First-principles data

We ran RPBE//rev-vdW-DF2 on atomic H adsorbed on Co/Si-terminated CoSi(100) precovered with 2.6 acac per nm² (1.56 nm² cell, acac: acetylacetonate) (remark: the same calculation in rev-vdW-DF2 missed its lab check on clean surfaces) and found that its formation energy referenced to gas-phase H2 is 0.02 eV. When one Ar atom captured by the Ta monovacancy in Ta2N (ditantalum nitride) in P-31m, trigonal is calculated with PBEsol on rescaled r²SCAN geometries (remark: not checked against measurements; the lowest interstitial has a host atom off its site, which may take a high barrier to reach; in the undisturbed crystal it would dissolve less, bind to vacancies more strongly and perhaps move faster), the log₁₀(N_vac/N_host) for a trapped Ar fraction of 0.5 at T = 100 °C is -87.9, the log₁₀(N_vac/N_host) for a trapped Ar fraction of 0.5 at T = 400 °C is -48.8 and the log₁₀(N_vac/N_host) for a trapped Ar fraction of 0.5 at T = 800 °C is -30.7. When Ge at the coincidence interface between Cu(111) and bilayer graphene (one solute atom per 0.66 nm², matched at 12:13 surface cells, rotated by 16.1°, graphene strained by -1.5% and -1.5%) is calculated with r²SCAN+rVV10 (remark: not checked against measurements; an idealized interface, with no sites tried inside the graphene), the minimum segregation energy over all sites, relative to a substitutional site in bulk Cu (negative if bound) is -0.74 eV. When the gas-phase silylation reaction WO2Cl2 + Si2Cl6 → WO2(SiCl3)Cl + SiCl4 is calculated with ωB97X-D3(BJ), the R_W–Cl (reacting bond in reactant 1) is 2.25 Å, the Mayer bond index for the W-Cl bond that reacts in the first reactant is 1.09, the Hirshfeld partial charge on the W atom of the first reactant is 0.78 e, the reactive silicon–silicon bond length in the second reactant is 2.31 Å, the order of the reacting silicon-silicon bond in the second reactant from Mayer analysis is 0.90 and the net atomic charge of the reacting Si in reactant 2 by Hirshfeld partitioning is 0.24 e. We ran LAK on r²SCAN geometries on a Zn atom (bonded to 4 O; 3.77 Å from the defect) at interstitial H (charge -1; as H on metal; nearest metals In at 1.8 Å, Ga at 1.9 Å, Zn at 2.5 Å, Zn at 3.2 Å and In at 3.3 Å) in amorphous phase of In-Ga-Zn-O with 2:1:3 cation stoichiometry (remark: such values missed their lab check; a learned potential made the glass; usually not the lowest form at this charge; includes a lasting rearrangement of the glass) and found that its ⁶⁷Zn quadrupolar coupling constant C_Q is 14.0 MHz. We ran r²SCAN+rVV10 on the reaction Hf* + 4 F* + 3 SiCl4(g) → Hf vacancy + HfFCl3(g) + 3 SiFCl3(g) at a top Hf atom (originally bonded to 6 F) on HfF4(-111) (1.78 nm² cell) (remark: this method missed its lab check on which materials etch) and found that its overall reaction energy per atom removed is 1.89 eV. We ran RPBE//rev-vdW-DF2 on the reaction Ni(tmeda)Cl2* → NiCl2* + tmeda* on Ni(111) (tmeda: tetramethylethylenediamine) (remark: this method puts whole depositions too far uphill; may be bound too weakly, as this method favours another spin) and found that its energy of reaction with all species adsorbed separately is 0.11 eV. When an ordered monolayer of the thiol C6HF5S (R-SH → RS* + H*, R = pentafluorophenyl, H* on a surface anion) on bare rutile TiO2(110) is calculated with r²SCAN+rVV10 on rev-vdW-DF2 geometries (remark: not checked against measurements; sensitive to the slab's thickness; a small difference, which magnifies errors), the ΔE per added molecule (2.09 → 2.61 molecules/nm², ΔE < 0 favorable) is -0.3 eV.